Q: What does DD-PBE0 on HSE06 geometries give for Mg on Si's site in diamond cubic Si (Fd-3m) (charge -1, spin 1/2, about C3v symmetry, nucleus: Si with 4 Si at 2.34 to 2.36 Å, 6.17 Å from the atom with the most spin, mean of 3 alike)?
A: The spin density integrated over the atom's Voronoi cell is 0.018 electrons.